DFT results

* a-In–Ga–Zn–O with cation ratio In:Ga:Zn = 4:1:1, Ga atom (bonded to 4 O; 3.50 Å from the defect) at interstitial H (charge -1; as H on metal; nearest metals In at 1.9 Å, In at 2.1 Å, In at 2.9 Å, In at 3.0 Å and Zn at 3.4 Å): r2SCAN (remark: such values missed their lab check; a learned potential made the glass; usually not the lowest form at this charge) nuclear quadrupole coupling constant C_Q of ⁷¹Ga 12.3 MHz, EFG asymmetry parameter η 0.44
* ScAgGe in P-62m, r2SCAN structure: LAK + Boltzmann transport with a constant mean free path (remark: the same calculation in r2SCAN missed its lab check; the mean Hall coefficient's sign depends on the scattering that is assumed; so anisotropic that a polycrystal's value can lie far from the mean) initial slope dρ_H/dB of the ordinary Hall resistivity for B ∥ a at 295 K (negative if electron-like) -43.1 ×10⁻¹⁰ m³/C, low-field ordinary Hall coeff. (295 K, B ∥ c, n-type negative) 64.1 ×10⁻¹⁰ m³/C, orientation-averaged normal Hall coefficient at 295 K (low field, negative for n-type conduction) -7.38 ×10⁻¹⁰ m³/C
* the reaction AlI2* → AlI* + I* on Al-terminated γ-TiAl(110): harmonic transition-state theory on RPBE//rev-vdW-DF2 log10(kf/s⁻¹) at 200 °C 9.9, log10(kf/s⁻¹) at 300 °C 10.3, log10(kf/s⁻¹) at 400 °C 10.6, log10(k_rev/s⁻¹) at 300 °C, per site at unit coverages 11.2
* amorphous In-Ga-Zn oxide (In:Ga:Zn = 4:2:3), O atom (bonded to 3 In; 3.98 Å from the defect) at an O vacancy (charge +2; the missing O was bonded to 1 In, 1 Ga and 2 Zn; nearest metals Zn at 2.3 Å, Zn at 2.3 Å, Ga at 2.9 Å, Ga at 3.2 Å and In at 3.7 Å): HSE06 on r2SCAN geometries (remark: such values missed their lab check; a learned potential made the glass; includes a lasting rearrangement of the glass) ¹⁷O quadrupolar coupling constant C_Q 6.19 MHz